ZnSnO₂ [P4mm]; PBEsol+D3; electron effective mass 0.47 m_e
ordered In₀.₅Al₀.₅Sb [P3m1]; MACE-MPA-0 (machine-learned potential); elastic constant C44 18.31 GPa; Poisson's ratio (Hill average) 0.301; Vickers hardness (empirical estimate) 3.051 GPa; longitudinal speed of sound in a polycrystal 3.821 km/s; transverse speed of sound in a polycrystal 2.040 km/s; elastic Debye temperature 211.6 K
ScZnAlO₄ [R3m], (0001) in-plane biaxial strain of -3%; GGA-PBEsol; calculated smallest direct gap 3.168 eV
CoNiAl₂ [P2₁], uniaxial strain ε = -3% along [100]; AM05; density of states within about 0.2 eV of the Fermi level 0.741 states/eV per atom
Co₂CuAl [P4/mmm]; PET-OMat-S (machine-learned potential); bulk modulus 166 GPa
ordered AlTe₀.₂₅Se₀.₂₅S₀.₅ [P3m1]; MACE-MPA-0+D3(BJ) (machine-learned potential); elastic constant C44 9.73 GPa; Poisson's ratio (Hill average) 0.286
ZrTaC₂ [Pmm2], (010) in-plane biaxial strain of +0.5%; GGA-PBE; density of states within about 0.2 eV of the Fermi level 0.677 states/eV per atom; mean Fermi velocity 3.126 10⁵ m/s; energy relative to the unstrained cell 1.038 meV/atom; mean in-plane stress, positive in tension 2.685 GPa
SiGe [Pmma], -0.8% uniaxial strain along [001]; PET-MAD-S 1.6 (machine-learned potential); lowest optical phonon at the zone centre (negative if imaginary) 109.8 cm⁻¹
SnSi₆Ge₇ [R3m], uniaxial strain ε = +2% along [0001]; PET-MAD-S 1.6 (machine-learned potential); energy relative to the unstrained cell 3.590 meV/atom; uniaxial stress, positive in tension 2.593 GPa
ordered Sc₀.₅Ga₀.₅N [R3̄m], uniaxial strain ε = +0.75% along [0001]; GGA-PBEsol; hole mass (harmonic mean over directions) 0.622 m_e
ordered BaSi₁.₅Ge₀.₅ [Imm2], uniaxial strain ε = +1.5% along [010]; GGA-PBEsol; longest distance from Si to its first shell of neighbours 2.543 Å; mean transverse strain -0.431 %
Cd2WMoO8 [P2], +2.4% uniaxial strain along [001], other dimensions held; GGA-PBEsol (remark: doubtful); hole mass (harmonic mean over directions) 1.713 m_e; energy relative to the unstrained cell 3.799 meV/atom